Simulation summary

## BiTa3Se6 [P63/mcm], temperature: 300
Boltzmann equation in r2SCAN results
Tr(κ_L)/3 at 300 K from DFT (r2SCAN) and the Boltzmann transport equation: 3.68 W/(m K)
lattice thermal conductivity along the least conductive direction at 300 K (r2SCAN): 1.56 W/(m K)
ratio of the largest to the smallest principal lattice thermal conductivity at 300 K calculated with r2SCAN: 3
mean relative phonon linewidth at 300 K (r2SCAN): 1.0 %
relative coherence contribution to the lattice thermal conductivity at 300 K (BTE, r2SCAN): 2.56 %

## ScSbO4 [Cmmm], temperature: 300
Boltzmann equation in r2SCAN results
Tr(κ_L)/3 at 300 K from DFT (r2SCAN) and the Boltzmann transport equation: 33.50 W/(m K)
lowest principal lattice thermal conductivity at 300 K from the phonon Boltzmann equation with r2SCAN force constants: 19.68 W/(m K)
ratio of κ_L in the most conductive direction to that in the least conductive at 300 K (Boltzmann transport, r²SCAN): 2.60
average phonon broadening relative to mode frequency at 300 K from the BTE with the r2SCAN functional: 0.90 %
relative coherence contribution to the lattice thermal conductivity at 300 K (BTE, r2SCAN): 1.00 %